Computed values

Crystal, System, Method, Remark, Initial-state O 1s binding-energy shift (relative to its element's mean in the defect-free film) [eV], Initial-state O 1s binding-energy shift (relative to the same atom without the defect) [eV]
amorphous phase of In-Ga-Zn-O with 3:2:1 cation stoichiometry, "O atom (bonded to 3 In and 1 Zn; 2.69 Å from the defect) at interstitial H (charge +1; as a hydroxyl; nearest metals In at 2.6 Å, In at 2.6 Å, Ga at 2.6 Å, Ga at 2.7 Å and In at 3.0 Å)", DFT (r2SCAN), "not checked against measurements; a learned potential made the glass; without the cell's charged background, about 0.2 eV higher per unit of positive charge; with the core hole its sign may differ", -0.36, 0.06
amorphous ternary oxide containing indium and gallium in a mole ratio of 1 to 2, "O atom (bonded to 3 In and 1 Ga; 3.68 Å from the defect) at interstitial H (charge +1; as a hydroxyl; nearest metals Ga at 2.4 Å, In at 2.6 Å, In at 2.7 Å, In at 3.0 Å and Ga at 3.1 Å)", DFT (r2SCAN), "not checked against measurements; a learned potential made the glass; without the cell's charged background, about 0.2 eV higher per unit of positive charge; with the core hole its sign may differ", 0.23, 0.01